## a-InGaZnO4, Zn atom (bonded to 4 O; 3.17 Å from the defect) at interstitial H (charge -1; as a hydroxyl; nearest metals Zn at 2.3 Å, Zn at 2.5 Å, Ga at 2.6 Å, Zn at 2.6 Å and Ga at 2.7 Å)
r2SCAN results
remark: not checked against measurements; a learned potential made the glass; metals trap two of the electrons, and in HSE06 such forms are almost never as stable as charge +1; without the cell's charged background, about 0.2 eV higher per unit of positive charge; with the core hole its sign may differ
Zn 1s binding energy shift without final-state effects, relative to the Zn average in the defect-free film: 0.06 eV
Zn 1s binding energy shift in the initial-state approximation, relative to the same atom without the defect: 0.14 eV